Simulation summary

We ran LAK ΔSCF on r2SCAN geometries on the O atom (of those within 4 Å) whose 1s level changes most at an O vacancy (charge +2) in amorphous InGaZnO4 of low density (4.75 g/cm³) (remark: not checked against measurements; a learned potential made the glass; some sites aren't minima in HSE06; some sites include a lasting rearrangement of the glass) and found that its scatter (1σ) of the core-level O 1s binding-energy shift (over 36 sites) is 0.35 eV. We ran LAK ΔSCF on r2SCAN geometries on the O atom (of those within 4 Å) whose 1s level changes most at interstitial H (charge -1) in non-crystalline Ga-Zn oxide of metal composition Ga:Zn = 1:2 (remark: not checked against measurements; a learned potential made the glass; some sites include a lasting rearrangement of the glass; most sites probably have a lower form) and found that its scatter (1σ) of the core-level O 1s binding-energy shift (over 29 sites) is 0.44 eV.